## hexagonal Ru (P63/mmc), migration of a substitutional Ti impurity atom into a neighboring V_Ru, hop length 2.64 Å, hop vector (0.33, 0.67, 0.5) in units of the lattice vectors a, b, c
RPBE results
remark: not checked against measurements
energy barrier: 0.66 eV

## trigonal Ni2Al3 (P-3m1), migration of a lattice Al atom into a neighboring V_Al site, 2.73 Å hop from the Al 2d site to a symmetry-equivalent site, Δr = (0.33, 0.67, -0.3) in fractional coordinates
RPBE results
remark: not checked against measurements
energy barrier: 0.53 eV